Calculated properties

gaseous BMe(AsH3), name: (arsine)(methyl)boron; r²SCAN-D4//ωB97X-D3(BJ) (remark: not checked against measurements; a ground state's spin is unsure); IP_vert: 7.41 eV; IP_ad: 6.18 eV
dissociation of adsorbed Al(CH3)2I into Al(CH3)2* and I* on Al-terminated Al3Ta(110); rev-vdW-DF2 (remark: this method puts whole depositions too far uphill); ΔE_rxn (species adsorbed separately): 0.26 eV
the reaction CH3* + O* → CH2* + OH* on Ru(0001); rev-vdW-DF2; TS C···H distance (bond cleavage): 1.53 angstrom; TS H···O distance (bond formation): 1.26 angstrom; absolute value of the transition-state imaginary frequency, frozen slab: 1545 cm-1; transition-state net Bader charge of the adsorbate: -1.03 e; ZPE correction to Ea,fwd: -0.14 eV
(2×1) Si(100) with Cl on every dimer atom, one each, etch step (*Ge)(*Si)SiCl2 → the surface without it + SiCl2(g) (SiCl2 leaving; once the site has reacted with 1 Cl2; Ge in place of one of the site's Si neighbours), surface area of 1.18 nm² per cell; RPBE//r²SCAN+rVV10 (remark: r2SCAN+rVV10 missed its lab check on desorption; includes the strain of a crowded layer); reaction energy including product desorption: -0.43 eV
Co substituting for Cu at the (211) twin boundary in θ-CuAl2, substituting for Cu 0.5 Å from the boundary plane, one solute atom per 0.74 nm²; DFT-r2SCAN (remark: not checked against measurements); segregation energy relative to a substitutional site in bulk CuAl2 (negative = favorable segregation): -0.12 eV
gas-phase reaction W(OEt)5 → W(OH)(OEt)4 + C2H4; transition-state theory on r²SCAN-D4//ωB97M-V (remark: not checked against measurements; the program warned about an electronic state); base-10 logarithm of the high-pressure limiting rate constant (in s⁻¹) at 200 °C: -10.0; base-10 logarithm of the high-pressure limiting rate constant (in s⁻¹) at 300 °C: -5.9; base-10 logarithm of the high-pressure limiting rate constant (in s⁻¹) at 400 °C: -3.0
the gas-phase dissociative electron attachment e⁻ + SiF → Si + F⁻; B2GP-PLYP-D3(BJ)//ωB97X-D3(BJ) (remark: not checked against measurements); Eth (thermochemical, 0 K): 2.68 eV
HF attack on a WO2(OH)-OWO2OH cluster representing WO3 with W–O bond rupture in aqueous medium, 3 additional explicit waters, etchant concentration 1 mol/L, via initial coordination of the entering group to the metal; LC-ωPBE-D3(BJ)/SMD//B3LYP-D4 (remark: this method missed its lab check; the metal has fewer neighbors than in many solids, so may react far more easily than its film; the metal may hold too few waters; ωB97M-V's barriers on metals are below measured ones; forms with a further bridge, which can be much lower, were left out); largest free energy barrier at 25 °C measured from the reactants or any preceding minimum: 45.9 kJ/mol; decadic logarithm of the Eyring–Polanyi rate per bond in s⁻¹ at 25 °C with etchant at 1 mol dm⁻³: 4.8
wurtzite GaN (P63mc), Ru on Ga's site, with the pure elements as reservoirs; r²SCAN with HSE06 band edges (remark: not checked against measurements); defect formation energy with EF halfway between the VBM and CBM: 3.82 eV; energetically most favorable charge state, Fermi level halfway between VBM and CBM: 1 e
the gas-phase reaction SiH2Cl2 → SiHCl + HCl; transition-state theory on CCSD(T)//PBE0-D3(BJ) with Lindemann falloff (remark: the same calculation in ωB97M-V missed its lab check on main-group rates); log10 of the rate coefficient in s⁻¹ at 300 °C with N2 as bath gas at 100 Pa: -13.7
a-Al2O3 with a surface OH coverage of 7.2 per nm², SiH4 adsorbed, supercell area 1.11 nm², p_gas = 10 Pa; transition-state theory on HSE06-D3(BJ)//r²SCAN+rVV10 (remark: not checked against measurements; includes a surface proton's move; one patch of a glass that a learned potential made; the slab has a lower form); log10 of the equilibrium site occupancy (fraction of sites) by the intact molecule at 250 °C, neglecting reactions: -6.2
the reaction CH3NCH* → CH3NC* + H* on Al-terminated γ-TiAl(110); r²SCAN+rVV10//rev-vdW-DF2 (remark: not checked against measurements; the slab's lower magnetic state isn't used); ΔE_rxn (species adsorbed separately): -0.46 eV